Simulation summary

r²SCAN run on NbB2 in P6/mmm, F migration by the interstitial mechanism, at the highest saddle for diffusion within the (001) plane, F next to 2 B (remark: the real crystal is probably full of vacancies, unlike this ideal one) finished: q_Bader(F) = -0.94 e, V_Bader(F) = 7.2 Å^3
r2SCAN on r2SCAN+rVV10 geometries run on fluorinated monoclinic HfO2(-111), with 18.3 F per nm², surface F atom (bonded to Hf; 0.5 Å below the adsorbate-free surface's top heavy atom) beside intact adsorbed H2S, coverage 0.76 per nm² (remark: the surface is metastable, as it has a lower form; a bond of the surface opens) finished: Bader charge on F in the ground state = -0.68 e, Q_Bader of F (final state, incl. core-hole charge) = 0.04 e